Calculated properties

With r²SCAN, we obtain for an O atom (bonded to 1 In and 3 Zn; 3.97 Å from the defect) at interstitial H (charge -1; as a hydroxyl; nearest metals Zn at 2.4 Å, Zn at 2.4 Å, In at 2.6 Å, Zn at 2.7 Å and In at 2.9 Å) in non-crystalline In-Zn oxide of metal composition In:Zn = 1:5 (remark: not checked against measurements; a learned potential made the glass; it may ionize in a larger cell; metals trap two of the electrons, and in HSE06 such forms are almost never as stable as charge +1; without the cell's charged background, about 0.2 eV higher per unit of positive charge; with the core hole its sign may differ) an initial-state O 1s binding-energy shift (relative to its element's mean in the defect-free film) of 0.04 eV and an initial-state O 1s binding-energy shift (relative to the same atom without the defect) of 0.09 eV.
With PBEsol on HSE06 geometries, we obtain for fluorine replacing oxygen paired with gallium replacing aluminum in alpha-aluminum(III) oxide in R-3c (charge 0, spin 1/2, about C1 symmetry, nucleus: O with 3 Al at 1.81 to 1.93 Å and 1 Ga at 2.25 Å, 2.25 Å from the atom with the most spin) (remark: this charge is never the stable one) an isotropic ¹⁷O hyperfine coupling a of -73.9 MHz, an axial ¹⁷O hyperfine coupling b (A∥ = a + 2b) of -9.26 MHz, a quadrupole coupling eQVzz/h of ¹⁷O of 2.22 MHz and a net spin on the atom (in its Voronoi cell) of 0.067 electrons.
Calculations on the reactant complex of the gas-phase reaction Zr(N(CH3)2)4 + C6H5OH → Zr(OC6H5)(N(CH3)2)3 + HN(CH3)2 (singlet; second reactant: a molecular model of a phenolic hydroxyl; surface modeled: an oxidised carbon mask, or a resist) with ωB97X-D3(BJ) yield a H-N distance (bond that the reaction forms) of 1.79 Å and a H-N Mayer bond order (bond that the reaction forms) of 0.08.
Calculations on an O atom (bonded to 3 Al at 1.76 to 1.89 Å; 2.3 Å from the defect's centre; 1.9 Å into the amorphous Al2O3 from the interface) at an O vacancy (charge 0; 0.1 Å into the amorphous Al2O3 from the interface) in a stack of all-amorphous HfO2-on-Al2O3 stack with r2SCAN ΔSCF on HSE06 geometries (remark: atoms' shifts narrowly missed their lab check; one small model of the interface; a lower structure may be missing) yield a core-level O 1s binding-energy shift (relative to the mean line inside the amorphous Al2O3 without the defect) of -0.22 eV.
With harmonic transition-state theory on r2SCAN+rVV10//rev-vdW-DF2, we obtain for the reaction SiH3Cl* → SiH3* + Cl* on Si-terminated C54-TiSi2(111) precovered with 3.7 N(CH3)2 per nm² (1.36 nm² cell) (remark: the same calculation in rev-vdW-DF2 missed its lab check on clean surfaces' barriers; the layer rearranges into a higher form than its reference, and a lower one may exist) a log10 of the backward rate constant in s⁻¹ (300 °C, per site at unit coverages) of 3.9 and a log10 of the reaction probability per collision from the gas (300 °C, if the layer doesn't block it) of -8.3.
With r²SCAN, we obtain for an O atom (neighbours Ga at 1.88 Å (which has 4 O), Zn at 1.95 Å (4 O), In at 2.24 Å (5 O); 3.81 Å from the defect) at an O vacancy holding one H (charge -1; as H on metal; the missing O was bonded to 4 In; nearest metals In at 1.9 Å, In at 2.1 Å, In at 2.4 Å, In at 2.9 Å and Ga at 3.5 Å) in amorphous indium gallium zinc oxide with an atomic ratio of In:Ga:Zn = 3:2:1 (remark: such values missed their lab check; a learned potential made the glass; it may ionize in a larger cell; metals trap two of the electrons, and in HSE06 such forms are almost never as stable as charge +1) a quadrupole coupling C_Q of ¹⁷O of 5.65 MHz and a field-gradient asymmetry η of 0.70.
Calculations on the band of the Al-Cl stretch of Cl bonded to Al (one mode per cell) at the reacting site after the step MoCl5 → MoCl4* + Cl* on Al(111) (clean) (cell covering 1.1 square nanometres) with rev-vdW-DF2 (remark: such values missed their lab check in r2SCAN+rVV10; the product may have lower forms) yield a harmonic wavenumber of 426 cm-1.
Calculations on scandium replacing hafnium in ordered Hf0.5Zr0.5O2 in Pc (spin magnetic moments of 2 and 1 μB in charge states +1 and 0, respectively) with r²SCAN (remark: the same atoms are lower as another defect; one charge would lose its carrier to a band; such values missed their lab check) yield an effective phonon energy (charge +1, along the +1/0 configuration coordinate) of 26 meV, a relaxation energy (charge 0, from the geometry of charge +1) of 0.85 eV, a Huang Rhys factor (charge 0, from the geometry of charge +1) of 19, an effective phonon energy (charge 0, along the +1/0 configuration coordinate) of 36 meV and an emission width at 0 K (electron capture at charge +1) of 0.45 eV.
Calculations on an In atom (bonded to 5 O; 3.71 Å from the defect) at interstitial H (charge -1; as H on metal; nearest metals Zn at 1.7 Å, In at 1.9 Å, In at 3.1 Å, Zn at 3.2 Å and In at 3.2 Å) in amorphous In-Ga-Zn oxide (In:Ga:Zn = 4:1:1) with r²SCAN (remark: such values missed their lab check, which had only other elements; a learned potential made the glass; usually not the lowest form at this charge) yield a quadrupole coupling C_Q of ¹¹⁵In of -231 MHz and a field-gradient asymmetry η of 0.66.
Calculations on Ag on Zn's site next to N on O's site in wurtzite ZnO in P63mc (charge +3, spin 1/2, about Cs symmetry, nucleus: O with 1 N at 1.23 Å, 1.23 Å from the atom with the most spin) with HSE06 yield an isotropic ¹⁷O hyperfine coupling a of -33.0 MHz, an axial ¹⁷O hyperfine coupling b (A∥ = a + 2b) of -41.6 MHz, a quadrupole coupling eQVzz/h of ¹⁷O of -6.65 MHz, a field-gradient asymmetry η of 0.36, a net spin on the atom (in its Voronoi cell) of 0.360 electrons and a net s spin on the atom (in its PAW sphere) of 0.005 electrons.
With r2SCAN ΔSCF on HSE06 geometries, we obtain for an N atom (bonded to 3 Si at 1.73 to 1.88 Å; 3.5 Å from the defect's centre; 3.7 Å into the amorphous Si3N4 from the interface at the metal face (0001) of Al0.25Ga0.75N) at an N vacancy (charge -1; 5.3 Å into the amorphous Si3N4 from the interface at the N face (000-1) of Al0.25Ga0.75N) in a stack of Si3N4 on the polar faces of Al0.25Ga0.75N (remark: atoms' shifts narrowly missed their lab check; one small model of the interface) a core-level N 1s binding-energy shift (relative to the same atom without the defect) of -0.36 eV.
With r²SCAN, we obtain for an In atom (bonded to 6 O; 2.93 Å from the defect) at an O vacancy holding two H (charge +2; as one H on metal and a hydroxyl; the missing O was bonded to 1 In and 2 Zn; nearest metals Zn at 1.7 Å, In at 2.1 Å, Zn at 2.5 Å, In at 3.4 Å and In at 3.5 Å) in non-crystalline In-Zn oxide of metal composition In:Zn = 2:1 (remark: such values missed their lab check, which had only other elements; a learned potential made the glass) a quadrupole coupling C_Q of ¹¹⁵In of -213 MHz and a field-gradient asymmetry η of 0.19.
Calculations on an O atom (bonded to 4 In at 2.07 to 2.23 Å) in amorphous In-Zn oxide (In:Zn = 5:1) (defect-free, quenched sample 4) with HSE06 on r2SCAN geometries (remark: such values missed their lab check; a learned potential made the glass) yield a quadrupole coupling C_Q of ¹⁷O of -3.17 MHz.
Calculations on an O atom (bonded to 4 Zn; 2.94 Å from the defect) at an O vacancy holding one H (charge +1; as H on metal; the missing O was bonded to 5 Zn; nearest metals Zn at 1.9 Å, Zn at 2.3 Å, Zn at 2.3 Å, Zn at 2.4 Å and Zn at 2.7 Å) in non-crystalline Ga-Zn oxide of metal composition Ga:Zn = 1:5 with r²SCAN (remark: not checked against measurements; a learned potential made the glass; without the cell's charged background, about 0.2 eV higher per unit of positive charge; with the core hole its sign may differ) yield an initial-state O 1s binding-energy shift (relative to its element's mean in the defect-free film) of 0.03 eV and an initial-state O 1s binding-energy shift (relative to the same atom without the defect) of -0.14 eV.
With PBEsol on HSE06 geometries, we obtain for calcium replacing gallium paired with silicon replacing gallium in wurtzite gallium mononitride in P6_3mc (charge +1, spin 1/2, about C1 symmetry, nucleus: Ga with 4 N at 1.93 to 1.96 Å, 1.96 Å from the atom with the most spin) a quadrupole coupling eQVzz/h of ⁶⁹Ga of 14.2 MHz and a net spin on the atom (in its Voronoi cell) of -0.002 electrons.
Calculations on the etch step HCl(g) → Cl (on 1 In) + H (on 1 As) (HCl splitting its H-Cl bond, starting over In and As) on bare (110) surface of InAs (computational cell spanning 1.57 nm² in the surface plane) with r2SCAN+rVV10 yield a change in the cell's outward dipole (at the transition state, from the surface before the step) of -0.09 e Å and a change in the cell's outward dipole (with the products adsorbed, from the surface before the step) of -0.26 e Å.